Simulation summary

r2SCAN, harmonic run on TiMoPt₂ [Cmcm] finished: lowest zone-center optical phonon frequency from r2SCAN (imaginary modes shown as negative) = 83 cm-1, max. phonon frequency at q = 0 (r2SCAN, without NAC) = 265 cm-1, lowest cell-doubling phonon frequency (r2SCAN, negative if imaginary) = 32 cm-1, largest-magnitude imaginary frequency in the r2SCAN phonon spectrum (shown as negative, 0 if none) = 0 cm-1, highest frequency in the r²SCAN phonon dispersion = 298 cm-1, first moment of the normalized r2SCAN phonon density of states = 166 cm-1
r²SCAN run on LiRhSn [P63/mmc], (10-10) surface finished: surface energy = 0.8 J m⁻²